Ba₃Ta₄O₁₂ (310) [Im-3m], top layer 4 O, then Ba₂Ta₂O₂ | DFT (r2SCAN) | work function: 3.34 eV
La3Ir2 [R-3], (0001) surface, ending in La over 3 La | DFT (r2SCAN) | work function: 2.57 eV
NbRhP [Pnma], (100) surface, ending in Nb over Rh | DFT (r2SCAN) | work function: 3.61 eV
HfTi₂Pt₄Sb₄ (101) [I-42m], top layer half a plane of Sb, then Pt | DFT (r2SCAN) | work function: 4.50 eV
Y9In3N2 [P-3m1], (0001) surface, ending in Y3In over N, Y3In and N | DFT (r2SCAN) | work function: 3.57 eV
K2NiF4-type Ba₂RuO₄ (001) [I4/mmm], top layer O, then Ba | DFT (r2SCAN) | work function: 1.75 eV
ScPtZn2 [Pmmn], (010) surface, ending in ScPt over Zn | DFT (r2SCAN) | work function: 3.22 eV
Ag₂NiCr₃Se₈ (10-11) [R-3m], top layer half a plane of Cr, then Ag | DFT (r2SCAN) | work function: 4.69 eV
SrPtAl₂ (010) [Cmcm], top layer Sr, then 2 Al | DFT (r2SCAN) | work function: 2.28 eV
InV2O5 [Cmcm], (001) surface, ending in half a plane of InO over O | DFT (r2SCAN) | work function: 5.09 eV
Y₃Ag₃Ga₈ (011) [Immm], top layer half a plane of Ga, then Ga and Y | DFT (r2SCAN) | work function: 4.19 eV
HfNi₃ (10-11) [R-3m], top layer 2 Ni, then Ni | DFT (r2SCAN) | work function: 4.58 eV
SrAuSi₃ (101) [I4mm], top layer half a plane of Si, then Sr | DFT (r2SCAN) | work function: 2.68 eV
GdZnIn (0001) [P6₃/mmc], top layer ZnIn, then Gd | DFT (r2SCAN) | work function: 4.24 eV
Pr₂Ni₂Sn (101) [Immm], top layer half a plane of Ni, then Pr | DFT (r2SCAN) | work function: 3.45 eV
Pd₅ZnSe (100) [P4/mmm], top layer Pd₃Se, then Pd₂Zn | DFT (r2SCAN) | work function: 4.88 eV